{"formula": "Fe2BP3O12", "sg": "P6_3/m, #176", "xc": "r2SCAN+rVV10", "E_coh [eV atom⁻¹]": 5.65}
{"formula": "hexagonal sodium antimonide", "xc": "r2SCAN+rVV10", "E_coh [eV atom⁻¹]": 2.11}